Calculated properties

r2SCAN+U run on CrP₃O₉ (space group #188) finished: elastic modulus c11 = 123 GPa, elastic modulus c12 = 16.6 GPa, elastic modulus c13 = 31.9 GPa, elastic modulus c33 = 141 GPa, elastic modulus c44 = 5.1 GPa
r²SCAN run on Hf₆Zr₃O (space group #36) finished: principal component of the electric field gradient at the oxygen site = -0.25 ×10²¹ V/m², oxygen electric field gradient (EFG) asymmetry parameter = 0.49, absolute value of the nuclear quadrupole coupling constant of oxygen = 0.158 MHz, highest O NQR frequency = 0.045 MHz
r2SCAN+rVV10 run on Cs₃HoEr₂Te₆ (space group #12) finished: energy offset between the first and second valence bands = 0.00 eV
r²SCAN run on Ce4PuN5 (space group I4/mmm) finished: magnetization = 0.55 T, spin polarization at EF = 63 %
r²SCAN run on La4PtAl12 (space group Im-3m) finished: formation enthalpy = -0.54 eV/atom
r2SCAN+rVV10 run on TlScSe₂ (space group #166) finished: modulus of elasticity in shear = 29.8 GPa, Young's modulus (Y) = 74.9 GPa, Poisson ratio (ν) = 0.25, theoretical density = 6.59 g/cc, bulk modulus of elasticity = 50.9 GPa, A^U = 0.69
r2SCAN+rVV10 shifted to the HSE06 gap run on Y₂HgS₄ (space group #227) finished: α at 589 nm (direct transitions only) = 2.6 per μm, limiting efficiency of a 0.5-micrometre-thick solar cell based on the direct absorption spectrum = 29.5 %
r²SCAN run on Zr₆PtAl₂ (space group #189) finished: formation enthalpy = -0.54 eV/atom